crystal; symmetry; theory; remark; result; observed
MnPdNi6; P4/mmm, No. 123; DFT (LDA); doubtful; volume 10.7 Å³ per atom; -
ZrMoN2; P-6m2, No. 187; PET-MAD-S 1.6 (machine-learned potential); -; "elastic constant C44 142.3 GPa; Poisson's ratio (Hill average) 0.254; longitudinal speed of sound in a polycrystal 7.312 km/s; transverse speed of sound in a polycrystal 4.197 km/s; elastic Debye temperature 627.1 K"; -
LuFe10Si2; Immm, No. 71; DFT-PBE; -; energy of formation -0.26 eV per atom; -
ilmenite CdSnO3; R-3; PBE0@PBE; -; theoretical band gap 3.40 eV; band gap = 3.07 eV (ilmenite)